DFT results

According to optB88-vdW//rev-vdW-DF2, *CH3CH(CH3)C(CH3)CH3 → *CH3C(CH3)C(CH3)CH3 + *H over Ru(10-11) (remark: not checked against measurements) has a ΔE of reaction with adsorbates at infinite separation of -0.60 eV.

According to optB88-vdW//r²SCAN+rVV10, the reaction Si-H* + HfCl4 → Si-HfCl3* + HCl on β-Si3N4(0001) surface terminated with 6.0 Si-H and 6.0 NH groups per nm² (1.50 nm² supercell) (remark: not checked against measurements) has a reaction energy with the products still adsorbed, referenced to the separated reactants of 1.37 eV, an E(separated products) − E(separated reactants) of 1.57 eV and an energy of desorption of the volatile product of 0.21 eV.

According to r²SCAN+rVV10, the reaction [C5H4N]* + Mo(cht)(CO)3 → [C5H4N]Mo(cht)(CO)2* + CO (Mo(cht)(CO)3 = tricarbonyl(cycloheptatriene)molybdenum) at a full inhibitor layer of pyridine (bound by pyridine → C5H4N* + ½ H2; 4.6 per nm²) on clean molybdenum (110) surface (1.54 nm² supercell) (remark: not checked against measurements; a spectator ligand has slipped on or left its metal) has a reaction energy with the products still adsorbed, referenced to the separated reactants of 0.48 eV and an E(separated products) − E(separated reactants) of 2.64 eV.

At the rev-vdW-DF2//r²SCAN+rVV10 level, the reaction SiH2* → Si* + H2(g) (elimination from an adsorbed fragment; the group's H leaves with one of its own H atoms) bridging neighbouring atoms of two dimers in one row (Ge and Ge) on otherwise hydrogen-covered silicon (001)-(2×1) surface with a germanium top layer (2.36 nm² surface cell) (remark: not checked against measurements) shows an energy of reaction to the separated products of 1.00 eV, a reaction energy, final state = products on the surface before desorption of 0.98 eV and an energy required to desorb the gaseous product of 0.02 eV.

According to rev-vdW-DF2//r²SCAN+rVV10, the reaction Mo(CO)6 → Mo(CO)5* + CO on methylated amorphous SiO2 with 2.8 × 10¹⁴ Si-CH3/cm² and 1.4 × 10¹⁴ OH/cm² (SiOCH model) (1.45 nm² supercell) (remark: not checked against measurements; one patch of a glass that a learned potential made; the slab may have a lower form) has a reaction energy with the products still adsorbed, referenced to the separated reactants of 0.61 eV, an E(separated products) − E(separated reactants) of 0.73 eV and an energy of desorption of the volatile product of 0.12 eV.

According to RPBE//rev-vdW-DF2, the cleavage of adsorbed SiFI into adsorbed SiF and one I adatom on the Si-terminated (021) face of TiSi2 in the C49 structure (lattice constants ordered a < c < b) (remark: not checked against measurements) has a ΔE of reaction with adsorbates at infinite separation of -0.56 eV.

At the optB88-vdW//rev-vdW-DF2 level, the reaction Mo(CO)* → Mo* + CO* on Si-terminated hexagonal MoSi2(10-11) (remark: this method puts whole depositions too far uphill) shows a ΔE of reaction with adsorbates at infinite separation of 0.20 eV.

At the RPBE//rev-vdW-DF2 level, the reaction Al(dmap)I* → AlI* + dmap* on Al/Ni-terminated NiAl(110) (dmap: 1-dimethylamino-2-propoxide) (remark: this method puts whole depositions too far uphill) shows a ΔE of reaction with adsorbates at infinite separation of 1.05 eV.

At the r²SCAN+rVV10//rev-vdW-DF2 level, ZnI* + H* → Zn* + HI* on the Cu(111) surface (remark: this method puts whole depositions too far uphill) shows a ΔE of reaction with adsorbates at infinite separation of 1.71 eV.

At the optB88-vdW//rev-vdW-DF2 level, loss of one H atom from adsorbed CH3CH(CH3)CH3 to the surface, forming CH3C(CH3)CH3* and H*, on Si-terminated WSi2(112) in the tetragonal phase (remark: not checked against measurements) shows a ΔE of reaction with adsorbates at infinite separation of -0.83 eV.

According to HSE06-D3(BJ)//r²SCAN+rVV10, the reaction C4H9S* + H2 → BuSH + H* at a full inhibitor layer of butanethiol (bound by BuSH + OH* → C4H9S* + H2O; 3.0 per nm²) on hydroxylated (-111) surface of monoclinic ZrO2, with 4.5 bridging OH groups per nm² (1.33 nm² supercell) (remark: r2SCAN+rVV10 missed its lab check on layers' densities and losses; the reference surface relaxed to a lower form; the surface rearranged as it relaxed) has a reaction energy with the products still adsorbed, referenced to the separated reactants of 0.74 eV, an E(separated products) − E(separated reactants) of 2.06 eV and an energy of desorption of the volatile product of 1.32 eV.

According to RPBE//rev-vdW-DF2, the elementary step RhCl* → Rh* + Cl* on Rh(211) in the presence of 7.5 preadsorbed O* per nm² (surface cell area 1.07 nm²) (remark: this method puts whole depositions too far uphill; the layer rearranges into a higher form than its reference, and a lower one may exist) has a ΔE of reaction with adsorbates at infinite separation of 0.25 eV.

At the optB88-vdW//rev-vdW-DF2 level, the loss of one N atom from adsorbed HCN to the Al/Co-terminated CoAl(110) surface, leaving CH* and N* (remark: not checked against measurements) shows a ΔE of reaction with adsorbates at infinite separation of 0.02 eV.

According to r²SCAN+rVV10, the reaction O-H* + HfCl4 → O-HfCl3* + HCl (first ligand exchange) on AlN(10-10) with OH on every surface Al and H on every surface N, one per atom (0.93 nm² surface cell) (remark: not checked against measurements; other bonds change too) has an E(separated products) − E(separated reactants) of -1.10 eV.

According to rev-vdW-DF2, the reaction Ta(NH)Cl3* → TaNCl3* + H* on N-terminated ε-TaN(10-11) (remark: this method puts whole depositions too far uphill) has a ΔE of reaction with adsorbates at infinite separation of -0.98 eV.

At the r²SCAN+rVV10//rev-vdW-DF2 level, the reaction of adsorbed Al(CH3)2 with adsorbed WO2Cl2 to form adsorbed Al(CH3)2Cl and WO2Cl on W(110) (remark: this method puts whole depositions too far uphill; a pose with a barely broken bond is lower) shows a ΔE of reaction with adsorbates at infinite separation of -0.37 eV.